compound; space group; method; result
Ca4SnSb; P4/mmm; r2SCAN meta-GGA; bulk modulus 36 GPa
La4Mg5Co2; P2/m; r2SCAN meta-GGA; "mean Bader charge (La) 0.88 e; mean Bader charge (Mg) 0.01 e; mean Bader charge (Co) -1.79 e"